{"formula": "CsTlF3", "sg": "Pm-3m", "xc": "PBE+D3(BJ)", "DOS near EF (about ±0.2 eV) [states/eV per atom]": 0.194}
{"formula": "white tin (Sn)", "case": "ε_biax = +1.5% in the (001) plane", "xc": "TPSS", "DOS near EF (about ±0.2 eV) [states/eV per atom]": 0.491, "avg. Fermi velocity vF [10⁵ m/s]": 12.69, "energy relative to the unstrained structure [meV atom⁻¹]": 3.970, "mean in-plane stress σ∥ (positive = tensile) [GPa]": 1.449}
{"formula": "WV3As4", "sg": "P-3m1", "xc": "GGA-PBEsol", "DOS near EF (about ±0.2 eV) [states/eV per atom]": 0.537}
{"formula": "LiNiAl2", "sg": "Fm-3m", "xc": "GGA-PBEsol", "DOS near EF (about ±0.2 eV) [states/eV per atom]": 0.248, "avg. Fermi velocity vF [10⁵ m/s]": 9.372}
{"formula": "TiPtSe4", "sg": "P2/m", "xc": "DFT-LDA", "remark": "doubtful", "DOS near EF (about ±0.2 eV) [states/eV per atom]": 0.298}
{"formula": "TiSi", "sg": "Cmmm", "case": "-1.2% [001] uniaxial strain", "xc": "r²SCAN", "DOS near EF (about ±0.2 eV) [states/eV per atom]": 0.518, "avg. Fermi velocity vF [10⁵ m/s]": 4.940}
{"formula": "PtPd2", "sg": "P-3m1", "case": "on the lattice of PtNi2", "xc": "AM05", "DOS near EF (about ±0.2 eV) [states/eV per atom]": 1.401, "avg. Fermi velocity vF [10⁵ m/s]": 4.070}
{"formula": "PdFe", "sg": "Pm-3m", "xc": "GGA-PBE", "remark": "not the ground state", "DOS near EF (about ±0.2 eV) [states/eV per atom]": 1.459, "electron spin polarization in an energy window around EF [%]": -84.04, "largest atomic spin magnetic moment [Bohr magnetons]": 3.154, "measured": "PdFe (CuAuI type, P4/mmm): ordered moment = 2.85 μB (for Fe)"}